DFT results

The reaction GaI2* + F* → Ga vacancy + GaFI2(g) at a top Ga atom (originally bonded to 5 F) on 5-fold site on the GaF3(01-12) surface (2.01 nm² cell) was studied in r2SCAN+rVV10 (remark: not checked against measurements; a state may be metastable), where its desorption energy (E_des) of the etch product equals 3.79 eV.
The reaction Al(HCOO)* + 2 F* → Al vacancy + AlF2(HCOO)(g) at a top Al atom (originally bonded to 3 F and 3 O) on fluorinated (0001)-oriented alpha-phase Al2O3, fluorine areal density 10.2×10¹⁴ cm⁻² (in a rebuilt form of the surface, 1.37 nm² cell) was studied in r2SCAN+rVV10 (remark: not checked against measurements; the starting site has a lower form; the surface has many rebuilt forms, and lower ones may exist), where its desorption energy (E_des) of the etch product equals 5.25 eV.
Within ωB97M-V//r2SCAN+rVV10, the reaction Sc(Me2amd)* + 2 F* → Sc vacancy + ScF2(Me2amd)(g) (Me2amd = N,N'-dimethylacetamidinate) at a top Sc atom (originally bonded to 5 F) on 5-fold site on the ScF3(100) surface (1.62 nm² cell) (remark: not checked against measurements; the vacancy's form may be peculiar to r2SCAN+rVV10) is found to have a desorption energy (E_des) of the etch product of 5.60 eV.
The reaction AlH3* → Al vacancy + AlH3(g) at a top Al atom (originally bonded to 5 F) on α-AlF3(01-12) at its fivefold site (1.92 nm² cell) was studied in HSE06-D3(BJ)//r2SCAN+rVV10 (remark: not checked against measurements), where its desorption energy (E_des) of the etch product equals 3.78 eV.
Within ωB97M-V//r2SCAN+rVV10, the reaction Hf(NMe2)2* + 2 F* → Hf vacancy + HfF2(NMe2)2(g) at a top Hf atom (originally bonded to 6 F) on amorphous HfF4 (1.39 nm² cell) (remark: not checked against measurements; one site of one small amorphous model) is found to have a desorption energy (E_des) of the etch product of 3.38 eV.
The reaction Hf(hfac)* + 3 Cl* → Hf vacancy + HfCl3(hfac)(g) at a top Hf atom (originally bonded to 4 O and 3 Cl) on chlorinated m-HfO2(-111) with 9.2 Cl/nm² (1.31 nm² cell) was studied in RPBE//r2SCAN+rVV10 (remark: not checked against measurements; includes the strain of a crowded layer; may include a rearrangement of the surface), where its desorption energy (E_des) of the etch product equals -0.70 eV.
The reaction Zn(Me2amd)2* → Zn vacancy + Zn(Me2amd)2(g) (Me2amd = N,N'-dimethylacetamidinate) at a top Zn atom (originally bonded to 4 F and 1 O) on fluorinated (10-10) facet of wurtzite-phase ZnO carrying 11.9 F per square nanometre (1.34 nm² cell) was studied in HSE06-D3(BJ)//r2SCAN+rVV10 (remark: not checked against measurements; the surface is metastable, as it has a lower form), where its desorption energy (E_des) of the etch product equals 3.36 eV.
Within HSE06-D3(BJ)//r2SCAN+rVV10, the reaction ZrBr2* + 2 F* → Zr vacancy + ZrF2Br2(g) at a top Zr atom (originally bonded to 6 F) on β-ZrF4(-111) (1.80 nm² cell) (remark: not checked against measurements; a state may be metastable) is found to have a desorption energy (E_des) of the etch product of 2.11 eV.
The reaction Sc(acac)3* + 3 H* (on O) → Sc vacancy holding 3 H + Sc(acac)3(g) at a top Sc atom (originally bonded to 5 O) on adsorbate-free Sc2O3(111) (bixbyite) (1.67 nm² cell) was studied in RPBE//r2SCAN+rVV10 (remark: not checked against measurements; a state may be metastable; the last uptake includes an O atom's return to its site), where its desorption energy (E_des) of the etch product equals -0.30 eV.
Within rev-vdW-DF2//r2SCAN+rVV10, the reaction Hf(CH3)3* + F* → Hf vacancy + HfF(CH3)3(g) at a top Hf atom (originally bonded to 6 F) on HfF4 (100) surface (1.52 nm² cell) (remark: not checked against measurements) is found to have a desorption energy (E_des) of the etch product of 1.82 eV.
The reaction Zr(C2H5)4* → Zr vacancy + Zr(C2H5)4(g) at a top Zr atom (originally bonded to already come out onto the surface, 6.4 Å from its site, and has 6 F) on fluorinated m-ZrO2(-111) with 18.0 F/nm² (in a rebuilt form of the surface, 1.33 nm² cell) was studied in RPBE//r2SCAN+rVV10 (remark: not checked against measurements; includes a rearrangement of the surface; the surface has many rebuilt forms, and lower ones may exist; the surface is metastable, as it has a lower form), where its desorption energy (E_des) of the etch product equals -0.19 eV.
Within r2SCAN+rVV10, the reaction Ga(DME)* + 3 F* → Ga vacancy + GaF3(DME)(g) (DME = 1,2-dimethoxyethane) at a top Ga atom (originally bonded to 3 F and 2 O) on fluorinated β-Ga2O3(010), with 11.6 F per nm² (1.37 nm² cell) (remark: not checked against measurements; the surface is metastable, as it has a lower form) is found to have a desorption energy (E_des) of the etch product of 5.57 eV.
Within rev-vdW-DF2//r2SCAN+rVV10, the reaction LaCl3* → La vacancy + LaCl3(g) at a top La atom (originally bonded to 9 F) on LaF3 (0001) surface (1.33 nm² cell) (remark: not checked against measurements) is found to have a desorption energy (E_des) of the etch product of 5.91 eV.
Within ωB97M-V//r2SCAN+rVV10, the reaction InCl3(CH3CN)* + 3 H* (on O) → In vacancy holding 3 H + InCl3(CH3CN)(g) at a top In atom (originally bonded to 5 O) on adsorbate-free In2O3(111) (bixbyite) (1.78 nm² cell) (remark: not checked against measurements; a state may be metastable; the last uptake includes an O atom's return to its site) is found to have a desorption energy (E_des) of the etch product of 2.93 eV.
Within r2SCAN+rVV10, the reaction Zn(OCH3)* + Cl* → Zn vacancy + ZnCl(OCH3)(g) at a top Zn atom (originally bonded to 4 Cl) on ZnCl2(100) (δ polymorph) (1.82 nm² cell) (remark: not checked against measurements) is found to have a desorption energy (E_des) of the etch product of 3.05 eV.
Within HSE06-D3(BJ)//r2SCAN+rVV10, the reaction CuI2* → Cu vacancy + CuI2(g) at a top Cu atom (originally bonded to 4 Cl) on CuCl2 (001) surface (1.67 nm² cell) (remark: not checked against measurements; a lower magnetic state may exist; its electronic state is in doubt) is found to have a desorption energy (E_des) of the etch product of 3.45 eV.
The reaction Zn(CO)* + 2 F* → Zn vacancy + ZnF2(CO)(g) at a top Zn atom (originally bonded to 5 F) on ZnF2 (110) surface (1.65 nm² cell) was studied in r2SCAN+rVV10 (remark: not checked against measurements), where its desorption energy (E_des) of the etch product equals 4.43 eV.
The reaction Y(hfac)3* → Y vacancy + Y(hfac)3(g) at a top Y atom (originally bonded to 8 F) on YF3 (010) surface (1.66 nm² cell) was studied in RPBE//r2SCAN+rVV10 (remark: not checked against measurements; a state may be metastable; crowded by its periodic images), where its desorption energy (E_des) of the etch product equals -2.07 eV.